DFT results

Calculations on HfZr3O8 (Cmmm) with DFT (PBEsol) (remark: doubtful) yield a directionally averaged hole effective mass (harmonic mean) of 0.700 m₀.

With DFT (PBE), we obtain for thortveitite (scandium pyrosilicate) (remark: doubtful) a directionally averaged hole effective mass (harmonic mean) of 3.247 m₀.

Calculations on CdZnTe2 (P3m1) (-3% uniaxial strain along [11-20], other dimensions held) with DFT (PBE) yield a directionally averaged hole effective mass (harmonic mean) of 0.184 m₀, a strain energy of 6.248 meV atom⁻¹ and a uniaxial stress σ (positive in tension) of -1.918 GPa.

With TPSS, we obtain for Cs2AgSbCl6 double perovskite (Fm-3m) (+3.6% shear strain between [110] and [001]) (remark: doubtful) a directionally averaged hole effective mass (harmonic mean) of 0.431 m₀.

With DFT (PBE), we obtain for AlLa2O6Sc (P4/mmm) (under 4 GPa pressure) (remark: doubtful) a directionally averaged hole effective mass (harmonic mean) of 1.176 m₀.

With DFT (PBEsol), we obtain for AlGaP2 (R3m) a directionally averaged hole effective mass (harmonic mean) of 0.290 m₀.

Calculations on Ag2ZnC4N4S4 (C2/c) (+0.75% uniaxial strain along [100]) with DFT (PBEsol) (remark: doubtful) yield a directionally averaged hole effective mass (harmonic mean) of 3.362 m₀.

With DFT (PBEsol), we obtain for C2HfSi (Cm) (remark: doubtful: the gap is so narrow that the bands may be inverted) a directionally averaged hole effective mass (harmonic mean) of 1.782 m₀.

With DFT (PBE), we obtain for La2YAlO6 (P-6m2) (on the lattice of La2ScAlO6) (remark: doubtful) a directionally averaged hole effective mass (harmonic mean) of 2.259 m₀.

With DFT (PBE), we obtain for B2NP (P-6m2) a directionally averaged hole effective mass (harmonic mean) of 0.116 m₀.

With non-SCC DFTB+LJ (tight binding), we obtain for hexagonal boron nitride (biaxially strained by +0.5% in the (0001) plane) (remark: doubtful) a directionally averaged hole effective mass (harmonic mean) of 0.971 m₀.

With rev-vdW-DF2, we obtain for BePbS2 (P3m1) (remark: doubtful) a directionally averaged hole effective mass (harmonic mean) of 0.554 m₀.

Calculations on Al2CaHfO6 (P4/mmm) with DFT (PBE) yield a directionally averaged hole effective mass (harmonic mean) of 0.826 m₀, a G_Hill of 131.3 GPa, a VRH-averaged elastic modulus E of 322.1 GPa, a C11 of 364.9 GPa and a C12 of 122.2 GPa.

Calculations on H4NaRb3 (C2) with DFT (r2SCAN) (remark: doubtful) yield a directionally averaged hole effective mass (harmonic mean) of 1.901 m₀.

With DFT (LDA), we obtain for C6HfSi5 (P3m1) a directionally averaged hole effective mass (harmonic mean) of 0.456 m₀.

Calculations on CdCu4MgSe8Si2 (Pm) (biaxially strained by +2% in the (001) plane) with DFT (PBEsol) (remark: doubtful) yield a directionally averaged hole effective mass (harmonic mean) of 0.256 m₀.

Calculations on Ge2HfO6Zr (P4/mmm) with DFT (PBEsol) (remark: doubtful) yield a directionally averaged hole effective mass (harmonic mean) of 1.587 m₀.

With DFT (PBEsol), we obtain for Cu4Ga3InO8 (P-3m1) ((10-10) plane strained biaxially by +2%, remaining dimensions unchanged) (remark: doubtful) a directionally averaged hole effective mass (harmonic mean) of 1.831 m₀.

With AM05, we obtain for monoclinic magnesium tungsten oxide (remark: doubtful) a directionally averaged hole effective mass (harmonic mean) of 2.427 m₀.

Calculations on HfO8Si2Sn (Cmmm) with DFT (PBEsol) yield a directionally averaged hole effective mass (harmonic mean) of 1.550 m₀.

With DFT (r2SCAN), we obtain for a sheet of ScTeCl (-1% uniaxial strain along a shortest lattice vector) a directionally averaged hole effective mass (harmonic mean) of 1.653 m₀, a strain energy of 0.249 meV atom⁻¹ and a uniaxial stress (tension positive) of -0.135 N/m.

With DFT (PBEsol), we obtain for InO7ScSi2 (C2) (biaxially strained by -1% in the (010) plane) a directionally averaged hole effective mass (harmonic mean) of 2.222 m₀, a strain energy of 2.008 meV atom⁻¹ and a mean in-plane stress σ∥ (positive = tensile) of -2.510 GPa.

Experimentally, unstrained SiC (4H, P63mc) has a hole mass of 1 m_e (density-of-states). Calculations on 4H-carborundum (P63mc) (biaxially strained by +1% in the (0001) plane) with DFT (PBE) yield a directionally averaged hole effective mass (harmonic mean) of 0.610 m₀, a strain energy of 3.665 meV atom⁻¹ and a mean in-plane stress σ∥ (positive = tensile) of 5.568 GPa.

With DFT (LDA), we obtain for GeO8Si2Sn (Imm2) a directionally averaged hole effective mass (harmonic mean) of 1.316 m₀.

Calculations on Cs2I6PbSn (P4/m) ((001) plane strained biaxially by -3.6%, remaining dimensions unchanged) with DFT (PBE) yield a directionally averaged hole effective mass (harmonic mean) of 0.091 m₀.

With DFT (LDA), we obtain for Na2Se3Sn (P-1) (remark: doubtful) a directionally averaged hole effective mass (harmonic mean) of 2.281 m₀.

Calculations on a sheet of SnScSbTe4 with revTPSS yield a directionally averaged hole effective mass (harmonic mean) of 0.209 m₀.

Calculations on AlGa2N6Sc3 (P3m1) with AM05 (remark: doubtful) yield a directionally averaged hole effective mass (harmonic mean) of 6.223 m₀.

Calculations on BiNa2NbO6 (R3) with DFT (LDA) yield a directionally averaged hole effective mass (harmonic mean) of 3.469 m₀.

Calculations on Al2GaSb3 (Imm2) with DFT (PBE) yield a directionally averaged hole effective mass (harmonic mean) of 0.108 m₀.

With GLLB-SC, we obtain for InGa3N4 (Amm2) (-0.5% biaxial strain in the (010) plane) a directionally averaged hole effective mass (harmonic mean) of 0.376 m₀.

Calculations on Mo2SSe3 (Imm2) ((010) plane strained biaxially by +2%, remaining dimensions unchanged) with rev-vdW-DF2 yield a directionally averaged hole effective mass (harmonic mean) of 0.847 m₀, a strain energy of 10.49 meV atom⁻¹ and a mean in-plane stress σ∥ (positive = tensile) of 4.251 GPa.